Computed values

| formula | case | method | remark | ΔE_rxn (species adsorbed separately) [eV] |
|---|---|---|---|---|
| reaction Rh(cyclo[CCH2CH2CHCHCH2CH2CH])(EtCp)* → Rh(EtCp)* + cyclo[CCH2CH2CHCHCH2CH2CH]* on Rh(100) | - | RPBE//rev-vdW-DF2 | this method puts whole depositions too far uphill; an adsorbate's ring lies on the surface, and has nearly left its metal | -0.63 |
| the reaction CH3OH* → CH2OH* + H* on Ir(211) precovered with 1.6 hfac per nm² | 1.82 nm² cell, hfac: hexafluoroacetylacetonate | rev-vdW-DF2 | not checked against measurements | -0.49 |